Computed values

We ran DD-PBE0 on HSE06 geometries on Os on Ga's site in wurtzite GaN in P63mc (charge +2, spin 1/2, about Cs symmetry, nucleus: Ga with 4 N at 1.93 to 2.03 Å, 3.27 Å from the atom with the most spin, mean of 2 alike) (remark: the isotropic part lacks core polarization) and found that its isotropic hyperfine parameter a(⁶⁹Ga) is 19.5 MHz and its dipolar hyperfine coupling T(⁶⁹Ga) (A∥ = A_iso + 2T) is 4.87 MHz.